{"compound": "PdBi", "space_group": "P63/mmc", "method": "r²SCAN", "net magnetization [μ_B/atom]": 0.00}
{"compound": "B1 barium sulfide", "method": "HSE", "net magnetization [μ_B/atom]": 0.00}